Simulation summary

Calculations on a neutral O vacancy (site 1 of 4) in RuPb3O6 [Cmc21] (40-atom cell, from the pure elements) with r2SCAN+rVV10 yield a formation energy E_f of 1.67 eV.